DFT results

CrGaMgS4 (Imma, #74), at T = 300 K by DFT (r2SCAN) → lattice thermal conductivity (a) 6.4 W/(m K), lattice thermal conductivity (b) 7.5 W/(m K), lattice thermal conductivity (c) 6.8 W/(m K)
V2O3 (P-1), at 600 K by r²SCAN+U → lattice thermal conductivity (a) 8.3 W/(m K), lattice thermal conductivity (b) 6.6 W/(m K), lattice thermal conductivity (c) 5.9 W/(m K)
L12 ScAl3 (Pm-3m), at 600 K by DFT (r2SCAN) (remark: metallic, and in good metals electrons carry most of the heat; by r2SCAN, their part is 120 W/(m K) at 300 K; the lattice part leaves out scattering by electrons, so may be too high) → lattice thermal conductivity 14 W/(m K), isotopically pure lattice thermal conductivity 14 W/(m K), lattice thermal conductivity in 100 nm grains 11 W/(m K), lattice thermal diffusivity 5.8 mm²/s, isochoric heat capacity 2.35 MJ/(m³ K), heat capacity weighted anharmonic linewidth percent of frequency 0.92
BiSr4O7 (P21, #4), at T = 300 K by DFT (r2SCAN) → lattice thermal conductivity 1.5 W/(m K), isotopically pure lattice thermal conductivity 1.5 W/(m K), lattice thermal conductivity in 100 nm grains 1.2 W/(m K), lattice thermal diffusivity 0.67 mm²/s, isochoric heat capacity 2.21 MJ/(m³ K), heat capacity weighted anharmonic linewidth percent of frequency 5.2
monoclinic MnCoLa2O6, at T = 600 K by r²SCAN+U → lattice thermal conductivity 2.5 W/(m K), isotopically pure lattice thermal conductivity 2.5 W/(m K), lattice thermal conductivity in 100 nm grains 2.1 W/(m K), lattice thermal diffusivity 0.75 mm²/s, isochoric heat capacity 3.29 MJ/(m³ K), heat capacity weighted anharmonic linewidth percent of frequency 5.1
Mn3Rb2S4 (Ibam, #72), at T = 300 K by r²SCAN+rVV10 → lattice thermal conductivity 1.9 W/(m K), isotopically pure lattice thermal conductivity 1.9 W/(m K), lattice thermal conductivity in 100 nm grains 1.5 W/(m K), lattice thermal diffusivity 1.2 mm²/s, isochoric heat capacity 1.60 MJ/(m³ K), heat capacity weighted anharmonic linewidth percent of frequency 1.6
MgRh2IrO6 (R3), at 600 K by DFT (r2SCAN) → lattice thermal conductivity 9.2 W/(m K), isotopically pure lattice thermal conductivity 9.3 W/(m K), lattice thermal conductivity in 100 nm grains 6.1 W/(m K), lattice thermal diffusivity 2.6 mm²/s, isochoric heat capacity 3.60 MJ/(m³ K), heat capacity weighted anharmonic linewidth percent of frequency 1.6
WAl2O6 (P-31m, #162), at T = 600 K by DFT (r2SCAN) → lattice thermal conductivity 9.7 W/(m K), isotopically pure lattice thermal conductivity 9.7 W/(m K), lattice thermal conductivity in 100 nm grains 7.3 W/(m K), lattice thermal diffusivity 2.4 mm²/s, isochoric heat capacity 3.98 MJ/(m³ K), heat capacity weighted anharmonic linewidth percent of frequency 2.1
CrOSe (C2/m, #12), at T = 300 K by DFT (r2SCAN) → lattice thermal conductivity (a) 16 W/(m K), lattice thermal conductivity (b) 20 W/(m K), lattice thermal conductivity (c) 22 W/(m K)
spinel Rh2ZnO4, at T = 600 K by DFT (r2SCAN) → lattice thermal conductivity 22 W/(m K), isotopically pure lattice thermal conductivity 22 W/(m K), lattice thermal conductivity in 100 nm grains 12 W/(m K), lattice thermal diffusivity 6.3 mm²/s, isochoric heat capacity 3.46 MJ/(m³ K), heat capacity weighted anharmonic linewidth percent of frequency 0.89
VTiF6 (R-3, #148), at T = 300 K by r²SCAN+U → lattice thermal conductivity (a) 5.6 W/(m K), lattice thermal conductivity (b) 5.6 W/(m K), lattice thermal conductivity (c) 7.9 W/(m K)
ordered Cd0.25Zn0.75Se (P-43m, #215), at T = 300 K by DFT (r2SCAN) → lattice thermal conductivity 8.4 W/(m K), isotopically pure lattice thermal conductivity 8.6 W/(m K), lattice thermal conductivity in 100 nm grains 4.1 W/(m K), lattice thermal diffusivity 5.1 mm²/s, isochoric heat capacity 1.63 MJ/(m³ K), heat capacity weighted anharmonic linewidth percent of frequency 1.3